Calculated properties

| compound | space group | system | method | remark | result |
|---|---|---|---|---|---|
| SiH3 on Si-precovered Ru(0001) (11.8 Si/nm²) | - | 1.02 nm² cell | rev-vdW-DF2 | the surface itself rearranges; the layer rearranges into a lower form than its reference | shortest bond between an Si atom of the adsorbate and an Si atom of the surface 2.35 Å; longest intra-adsorbate Si-H bond length 1.50 Å |
| one Si atom on free-standing graphene with a divacancy | - | at the transition state for passing through | r²SCAN+rVV10 | - | max. harmonic vib. freq. of the guest (frozen host) 388 1/cm; harmonic wavenumber ν̃ of the 2nd highest guest mode (rigid membrane) 284 1/cm; harmonic wavenumber of the guest with the sheet held still (3rd highest mode, negative if imaginary) -119 cm-1 |
| intact H2 molecule in the interstitial space of amorphous In–Ga–Zn oxide (In/Ga/Zn = 3/1/2) | - | mean over sites beside voids | r2SCAN | a learned potential made the glass; not checked against measurements | lowest single-hop E_a (H2 → metal–H + OH, q = 0) 0.55 eV; lowest single-jump migration energy E_m of H2 (charge 0) 0.97 eV |
| cubic Cu | No. 225 | unsupported 4.05-nm-thick nanosheet with (110) faces, made, 32 atomic layers, 300 K, current along [1-10] | RPBE on rescaled r²SCAN geometries | not checked against measurements | ballistic Landauer conductance per unit width at μ − E_F = -0.2 eV 58.6 G₀/nm; ballistic Landauer conductance per unit width at μ − E_F = -0.1 eV 58.7 G₀/nm; ballistic Landauer conductance per unit width at μ − E_F = +0.1 eV 59.9 G₀/nm; ballistic Landauer conductance per unit width at μ − E_F = +0.2 eV 60.7 G₀/nm |
| nitrogen substituting for oxygen in amorphous indium gallium zinc oxide (In:Ga:Zn = 2:1:2) | - | at an O site originally bonded to Zn at 1.88 Å, Ga at 2.07 Å, In at 2.16 Å, In at 2.34 Å | HSE06 (relaxed in HSE06) | a learned potential made the glass; not checked against measurements, and a related check on crystals missed; the RPA puts such levels lower in energy; one site in one model | charge-state transition level (-/+) under the CBM 0.74 eV |
| a stack of α-In2Se3-type In2S3 (fourfold side up), α-In2Se3-type In2S3 (fourfold side up) and α-In2Se3-type In2S3 (fourfold side down) (bottom to top) in AcBbA BaCcB CaAbC stacking | - | sites lettered from the bottom, anions in capitals | rev-vdW-DF2 with spin-orbit coupling | not checked against measurements; rough, as the gap is nearly or fully closed | atom-averaged electrostatic potential of layer 2 minus that of layer 1 (counting from the bottom) 1142.5 mV; atom-averaged electrostatic potential of layer 3 minus that of layer 2 (counting from the bottom) -115.8 mV |
| gaseous MoCl4(OH) | - | name: tetrachloro(hydroxo)molybdenum | ωB97X-D3(BJ) | - | Hirshfeld charge on Mo 0.74 e; lowest net atomic charge on Cl from Hirshfeld population analysis -0.24 e; most positive Hirshfeld charge on a single Cl atom -0.12 e; Hirshfeld partial charge of the OH fragment -0.08 e; Hirshfeld spin population on the Mo atom 0.78; lowest Hirshfeld spin population on a single Cl atom 0.05 |
| InP | F-43m | extrinsic stacking fault on (111), repeated every 55 Å | HSE06 on r²SCAN geometries | a shift away from the gap comes only from the repetition | calculated decrease in band gap -0.005 eV; valence band maximum relative to that of the perfect crystal 0.008 eV; CBM shift relative to the perfect crystal 0.012 eV |
| α-GaN | - | point defect Co_i, charge +2, spin 3/2, about C3v symmetry, nucleus: Ga with 4 N at 1.93 to 2.00 Å, 4.03 Å from the atom with the most spin, mean of 3 alike | r²SCAN on HSE06 geometries | - | nuclear quadrupole coupling constant (NQCC) of gallium-69 19.8 MHz; spin-up minus spin-down electron count in the atom's Voronoi cell 0.016 electrons |
| intermediate in the aqueous oxidation of the Si-Ge bond of SiF3-GeH3 (a cluster model of SiGe) by H2O2 | - | 3 further explicit waters, etchant at 1 mol/L, multistep oxidation; at this point: adduct | ωB97M-V/SMD//B3LYP-D4 | - | Wiberg bond order between the central Si and the leaving Ge 0.85; net atomic charge of the silicon centre from intrinsic atomic orbitals 1.68 e; intrinsic atomic orbital (IAO) charge of the departing germanium 0.12 e; new-bond Si–O Wiberg index 0.52 |
| process H2O2 + SiF2(OH)(SiH3) → H2O + SiF2(OH)(OSiH3) in the aqueous phase | - | undissociated molecules at 1 mol/L in pure water, no explicit solvent | DLPNO-CCSD(T)/CBS//B3LYP-D4 plus ωB97M-V/SMD solvation | checked against only a few measurements | Δ_rG(25 °C) -551.2 kJ/mol |
| the gas-phase dissociation Cu(acac)(NH3) → Cu(acac) + NH3 | - | acac: acetylacetonato | r²SCAN-D4//ωB97X-D3(BJ) | not checked against measurements | BDE at 0 K 1.32 eV |
| an isolated pair of neutral B and Nb atoms | - | lowest electronic state found, spin-unrestricted | scalar-relativistic PBE0 | unlike r2SCAN's | twice the total spin projection (2S_z) at 0.7 Å 2; twice the total spin projection (2S_z) at 0.8 Å 2; twice the total spin projection (2S_z) at 0.9 Å 2; twice the total spin projection (2S_z) at 1.3 Å 0.00; twice the total spin projection (2S_z) at 1.4 Å 0.00; twice the total spin projection (2S_z) at 1.5 Å 0.00 |
| amorphous In2O3 | - | O atom (bonded to 4 In at 2.14 to 2.30 Å), defect-free, quenched sample 3 | r²SCAN with semicore states | such values missed their lab check; a learned potential made the glass | ¹⁷O quadrupolar coupling constant C_Q -2.36 MHz |
| hexagonal AgScGe | No. 189 | r2SCAN structure | r²SCAN + Boltzmann transport with a constant relaxation time | this method missed its lab check on Hall coefficients for a constant mean free path; the mean Hall coefficient's sign depends on the scattering that is assumed; so anisotropic that a polycrystal's value can lie far from the mean | ordinary R_H (B ∥ a, B → 0, 295 K) -3.35 ×10⁻¹⁰ m³/C; weak-field ordinary Hall constant at 295 K for a c-axis field (positive if hole-like) 88.3 ×10⁻¹⁰ m³/C; ordinary ⟨R_H⟩ (295 K, B → 0, orientation average) 27.2 ×10⁻¹⁰ m³/C |
| a 5-atom Sb cluster on bare TiN(100) | - | lowest form found, unreacted with the surface | PBEsol | the same calculation in r2SCAN+rVV10 missed its lab check | energy released per atom when isolated adatoms aggregate into the cluster (positive if exothermic) 0.20 eV; E_(N−1) + E_1 − E_N (adsorbed clusters and isolated adatom) 0.07 eV; per-atom atomisation energy of the adsorbed cluster into gas-phase atoms, leaving the clean slab 3.01 eV; energy cost of dividing into two surface-bound clusters with 3 and 2 atoms 0.92 eV |
| aqueous cleavage of the Si-B bond of SiH2(OH)-BH3⁻ (a cluster model of boron-doped silicon) by F⁻ | - | 3 further explicit waters, etchant at 1 mol/L, direct path with no adduct | DLPNO-CCSD(T)/CBS//B3LYP-D4 plus ωB97M-V/SMD solvation | this method missed its lab check; the change with temperature is unreliable; continuum solvation is poor at so high a charge | log10 of the Eyring rate constant per bond (s⁻¹) at 80 °C and 1 M etchant -12.8 |
| ZrO2 with the monoclinic P21/c structure and 6.25% cationic substitution by Si | - | clamped to the polar phase's (001) plane at -3% biaxial strain, in its own lowest orientation, one quasi-random Zr30Si2O64 cell | r²SCAN+rVV10 | - | β 97.3 degrees; cell volume per cation 33.93 Å^3; average biaxial film stress σ_f (compressive negative) -8.3 GPa |
| the reaction RhO(Me-amd)* → RhO* + Me-amd* on Rh(111) | - | Me-amd: N,N'-dimethylacetamidinate | r²SCAN+rVV10//rev-vdW-DF2 | the same calculation in rev-vdW-DF2 missed its lab check; the slab's lower magnetic state isn't used | E_TS − E_IS, with the adsorbed reactant as initial state 0.68 eV |
| SiH2Cl2 adsorbed on Si-terminated CoSi2(111) precovered with 5.4 SiCl per nm² | - | 1.12 nm² cell | rev-vdW-DF2 | this method missed its lab check on clean surfaces | ΔE_ads (negative for stable adsorption) -0.51 eV; change in adsorption energy relative to the clean surface (positive = weaker binding) -0.15 eV |
| Mg and Sn co-doped wurtzite AlN (12.5% and 12.5% of cation sites, respectively) | - | stress-free, one quasi-random Al36Mg6Sn6N48 cell, single domain | r²SCAN+rVV10 | not checked against measurements | e33 1.63 C/m2; e31 -0.65 C/m2; e15 -0.35 C/m2; thin-film piezoelectric stress constant e31,f (clamped) -1.18 C/m2 |
| ligand-exchange equilibrium [MoO2(OH)2(H2O)] + C2H2O4 ⇌ [MoO2(C2O4)(H2O)2] + H2O in water | - | ligand, in any protonation state: oxalate | r²SCAN-D4/SMD//B3LYP-D4 with no outer waters | not checked against measurements, and ωB97M-V/SMD's mean absolute error on binding constants is 8.1 log units | decimal logarithm of the equilibrium constant K at 25 °C 1.1 |
| reaction Mo(N(CH3)2)2* + H* → Mo(N(CH3)2)* + HN(CH3)2* on Mo(111) | - | - | optB88-vdW//rev-vdW-DF2 | this method puts whole depositions too far uphill | surface reaction energy ΔE, each adsorbate in its own cell 0.70 eV |
| near-interfacial V_O in an amorphous Al2O3/In3GaZn2O8 bilayer, both layers amorphous | - | 5.4 Å into the amorphous In3GaZn2O8 from interface 1, at a site bonded to 3 In + 1 Zn | r2SCAN | one site in one model; shallow levels aren't counted; a nearby site is lower; a lower state of another sort isn't counted; a lower structure may be missing | equilibrium charge state over the entire bandgap of amorphous In3GaZn2O8 2 e |
| isolated Mn adatom on H-passivated Si(111) with one H per top-layer Si atom | - | - | transition-state theory on PBEsol with r²SCAN+rVV10's prefactor | the same calculation in r2SCAN+rVV10 missed its lab check on barriers; the adatom is metastable, as it's lower once it enters or rearranges the surface | jump rate per path along the easiest diffusion direction at 25 °C 5.8e+06 s⁻¹; jump rate per path along the easiest diffusion direction at 100 °C 8.8e+07 s⁻¹; jump rate per path along the easiest diffusion direction at 250 °C 2e+09 s⁻¹; jump rate per path along the easiest diffusion direction at 400 °C 1.1e+10 s⁻¹ |
| Co(cyclo[CCHCHCHCH]) adsorbed on Co/Si-terminated CoSi(100) | - | - | rev-vdW-DF2 | - | minimum adsorbate–surface Co–Si distance 2.21 Å; shortest bond between an Co atom of the adsorbate and an Co atom of the surface 2.60 Å; minimum adsorbate–surface C–Co distance 1.92 Å; longest intra-adsorbate Co-C bond length 2.10 Å; longest C-C bond length in the adsorbate 1.46 Å |
| non-crystalline Si4O5N2 | - | reaction Si-O + NH3 → Si-NH2 + H-O of one molecule with one Si-O bond, at one 1.61 Å bond picked as typical, with the attacked Si bonded to 3 O and 1 N, and the leaving O to 2 Si at an angle of 131° to the bond | PBE0-D3(BJ) on r²SCAN+rVV10 geometries | a learned potential made the glass; the attacked bond doesn't fully break | calculated E_g(Γ) at the transition state 6.04 eV; calculated E_g (supercell, Γ, product state) 5.97 eV |
| Mn adatom on a free-standing 1T-PtS2 monolayer containing a single top-layer S vacancy | - | - | r²SCAN+rVV10 | not checked against measurements; from below, a trap on the path costs more to leave | through-layer migration barrier for an atom landing on the upper face, relative to its landing site 1.98 eV; crossing barrier from the lower face to the upper face, with the landed adatom as initial state 1.38 eV |
| manganese at the coincidence-lattice interface of copper (111) with the nitrogen-terminated (0001) face of WC-type TaN | - | one solute atom per 0.66 nm², matched at 4:3 surface cells, rotated by 30°, TaN strained by -0.6% and -0.6% | RPBE | the same calculation in r2SCAN missed its lab check; an idealized interface, with no sites tried inside the TaN; the fracture surfaces are metastable | solute-induced change in the work of separation per solute atom in the Rice-Wang model, solute on the Cu side after fracture (negative = embrittling) 0.93 eV |
| SF4 adsorbed on bare Co(0001) | - | coverage 1.19 per nm², intact | r²SCAN+rVV10 | this method missed its lab check; at best metastable, as a reacted form is lower in r2SCAN+rVV10 | binding energy to the surface (negative if bound) -0.97 eV |
| monoclinic BaAs3 | No. 12 | r2SCAN structure, axes c < b < a | PBEsol + Boltzmann transport with a constant mean free path | not checked against measurements; without dispersion, so weakly bound layers or chains may lie too far apart; it has a gap, or nearly one, in some functional, so may be no metal | orbital MR (B ⊥ I, Bλ = 100 T nm, three-axis average) 2.9 %; orbital MR (B ⊥ I, Bλ = 1000 T nm, three-axis average) 110 %; longitudinal orbital MR ratio [ρ(B) − ρ(0)]/ρ(0) at Bℓ = 100 T nm, three-axis mean 1.1 %; longitudinal orbital MR ratio [ρ(B) − ρ(0)]/ρ(0) at Bℓ = 1000 T nm, three-axis mean 12 % |
| gas-phase ion-pair formation e⁻ + InMe2(vinyl) → InMe2⁺ + C2H3⁻ + e⁻ | - | - | PBE0-D3(BJ)//ωB97X-D3(BJ) | not checked against measurements | thermochemical onset at 0 K 8.23 eV |